Lu2CdSe4 [Pnma] / r2SCAN+rVV10 / bulk modulus 60 GPa